Ga3AlNP3 [Pmm2], Ge_Al defect, on 1 of 4 sublattice sites by r²SCAN → lattice constant a 3.699 Å, lattice constant b 3.714 Å, lattice constant c 10.39 Å, mean distance from the doped site to its 4 nearest neighbours 2.331 Å, change in volume per atom 0.332 %
HfPdCu [P4/nmm], Ni substituting for Pd, 1 in 8 by GAM → substitution energy 0.48 eV